Calculated properties

crystal; case; method; remark; result
MoF6 on Ta-ended bare θ-TaN(0001); molecular adsorption, coverage 1.12 nm⁻²; r²SCAN+rVV10; "partly dissociated, with a bond stretched by over 18%; the surface is metastable, as it has a lower form; at best metastable, as a reacted form is lower in r2SCAN+rVV10"; "Q_Bader(adsorbate), net -1.88 e; work function change upon adsorption 1.12 eV; absolute Hirshfeld spin moment of the adsorbate 1.35 μ_B"
NH3 adsorbed on Ru(0001) precovered with 9.8 NH per nm²; 1.02 nm² cell; rev-vdW-DF2; the layer rearranges into a higher form than its reference, and a lower one may exist; "adsorbate net charge from Bader charge analysis 0.10 e; adsorption-induced work function change -0.36 eV; highest harmonic vibrational frequency of the adsorbate 3441 1/cm"
RhCl on Si-precovered Rh(111) (15.9 Si/nm²); 1.01 nm² surface supercell; rev-vdW-DF2; -; "adsorbate net charge from Bader charge analysis -1.24 e; adsorption-induced work function change 0.66 eV; highest harmonic vibrational frequency of the adsorbate 367 1/cm"
CH3NH adsorbed on Ir(111); -; rev-vdW-DF2; -; "adsorbate net charge from Bader charge analysis -0.16 e; adsorption-induced work function shift Δφ for a surface area of 1.03 nm² per adsorbate -0.79 eV; highest harmonic vibrational frequency of the adsorbate 3325 1/cm"